Calculated properties

compound & symmetry & system & functional & remark & magnetic moment per atom [μB per atom] \\
\hline
Rb$_{2}$LiCrI$_{6}$ & P$\bar{3}$m1 & (0001) biaxial strain, ε = -0.75% & r2SCAN & - & 0.30 \\
Hf$_{3}$VTe$_{8}$ & R$\bar{3}$m & - & rev-vdW-DF2 & doubtful & 0.00 \\
TiCo$_{7}$ & Fm$\bar{3}$m & (001) biaxial strain, ε = -1.5% & PBEsol & - & 1.01 \\
Ba$_{2}$Ti$_{2}$O$_{5}$ & Pmmm & - & vdW-DF-C09 & - & 0.05 \\